According to r²SCAN, Sc₄Ir₂PtZn [#166] has an electron occupation of the 3d subshell per zinc atom of 9.9 and a Zn 3d-band center vs. EF (occupied states) of -7.67 eV. At the r²SCAN+rVV10 level, Rb₂TmYS₄ [#10] shows a volume of 27 A^3/atom. At the HSE06 level, FrCr(CO₃)₂ [#148] shows a calculated band gap of 4.7 eV. According to HSE06, AgMgRuF₆ [#163] has a calculated band gap of 2.6 eV. At the r²SCAN level, SrAg2P2 [I4/mmm] shows a C_abs/V of a small sphere in water (400–700 nm) of 12 μm²/μm³ and a C_abs/V of a small sphere in water (700–1350 nm) of 3.9 μm²/μm³. At the r²SCAN shifted to the HSE06 gap level, NaCaYCdF8 [I-4m2] shows a static index of refraction (electronic only) of 1.49, a high-frequency dielectric constant of 2.22, a n(589 nm) of 1.50, a long-wavelength refractive-index anisotropy of 0.004, a birefringence at a wavelength of 589 nm of 0.004 and an Abbe number of 91. At the r²SCAN level, Li₂(SH)(SeH) [#6] shows a ΔEf of -0.8 eV/atom. At the r²SCAN with spin–orbit coupling level, LiCl·2H2O [P21/c] shows a r²SCAN energy gap with spin-orbit interaction of 5.93 eV.